DFT results

Crystal & Space group & Case & Functional & Calculated bandgap [eV] \\
\hline
NbMo & P4/nmm, #129 & 2/2 SL & DFT-PBEsol & 0.00 \\
TiVMoC2 & R3m & - & DFT (LDA) & 0.00 \\